According to r2SCAN+rVV10, the reaction O-Si(NCO)3* + NH3 → O-Si(NCO)2(NH2)* + HNCO (co-reactant's ligand exchange; following O-H* + Si(NCO)4 → O-Si(NCO)3* + HNCO; the grafted Si is bonded to one O of the surface) on (101) surface of α-cristobalite SiO2 with 4.9 Q³ silanols per nm² (1.63 nm² surface cell) (remark: other bonds change too; the reference surface relaxed to a lower form) has a highest occupied orbital energy E_HOMO of the reacted slab (vacuum level at zero, any gaseous product desorbed) of -7.30 eV, an E_LUMO of the reacted slab vs. vacuum (any gas-phase product removed) of -1.13 eV and a μ_after − μ_before for the surface in this step (per cell, outward component, without any gaseous product) of 0.31 e Å.